Calculations on a surface O atom (bonded to 2 La, and to Ta of the adsorbate; level with the adsorbate-free surface's top heavy atom) beside the adsorbed product of the step O-Ta(NMe2)4* + H2O → O-Ta(NMe2)3(OH)* + HNMe2 (earlier: Ta(NMe2)5 binds at O-H and loses NMe2 as HNMe2) on hydroxylated h-La2O3(0001) with 10.0 OH nm⁻² (surface coverage 0.83 nm⁻²) with HSE06 ΔSCF on r²SCAN+rVV10 geometries (remark: its lab check passed, but had no case like this; one of several forms of this termination; the surface is metastable, as it has a lower form; the substrate's O line converged slowly; the product may have lower forms; a little less sure, as it converged slowly) yield an O 1s binding energy shift relative to the substrate peak of 0.74 eV. With r²SCAN ΔSCF, we obtain for an O atom (of a hydroxyl; neighbours In at 2.10 Å (which has 5 O), Zn at 2.24 Å (4 O), In at 2.28 Å (6 O); H at 0.975 Å; 0.97 Å from the defect) at interstitial H (charge -1; as a hydroxyl; nearest metals Ga at 2.5 Å, In at 2.6 Å, In at 2.7 Å, Zn at 2.8 Å and In at 2.8 Å) in amorphous multicomponent oxide with In, Ga and Zn cations in a mole ratio of 3:1:1 (remark: a learned potential made the glass; it may ionize in a larger cell; metals trap two of the electrons, and in HSE06 such forms are almost never as stable as charge +1; without the cell's charged background, about 0.2 eV higher per unit of positive charge) an O 1s BE shift vs. mean O BE of the defect-free film of 0.97 eV. Calculations on an O atom (bonded to 3 Mo at 2.07 to 2.18 Å; 3.3 Å from the defect's centre; 1.3 Å outside the electrode's outer plane) at Ti on Al's site (2.3 Å into the amorphous Al2O3 from the electrode's outer plane) in a stack of Mo(110)–amorphous Al2O3–Mo(110) junction with O added at an areal density of 6.2 nm⁻² with PBEsol ΔSCF on r²SCAN geometries (remark: atoms' shifts narrowly missed their lab check; one small model of the interface; the stack has a lower, rebuilt form; includes a wider rearrangement of the stack; atoms move off their sites; the shift's zero is unsure by a few tenths of an eV) yield an O 1s core-level shift (CLS) referenced to the average binding energy 3 to 5.5 Å from the metal in amorphous Al2O3 with the defect absent of -1.27 eV, an O 1s binding-energy shift excluding final-state screening, referenced to the average 3 to 5.5 Å from the metal in amorphous Al2O3 without the defect of 0.58 eV and a screening part of the O 1s XPS chemical shift, measured from the mean line position 3–5.5 Å away from the metal in amorphous Al2O3 with the defect absent of -1.85 eV. Calculations on an O atom (in C2H7O3Sn; bonded to C and Sn, and to In of the surface) of the adsorbed product of the step O-Sn(OMe)3* + H2O → O-Sn(OH)(OMe)2* + MeOH (earlier: Sn(OMe)4 monomer binds at O-H and loses OMe as MeOH) on amorphous InGaZnO4 with 6.9 OH per nm² (coverage 0.86 per nm²) with PBEsol ΔSCF on r²SCAN+rVV10 geometries (remark: not checked against measurements; one small patch, and a learned potential made the glass; the surface is metastable, as it has a lower form; the product may have lower forms) yield a core-level O 1s binding-energy shift (relative to O bonded to C and Sn in gaseous Sn(OMe)4) of -0.90 eV.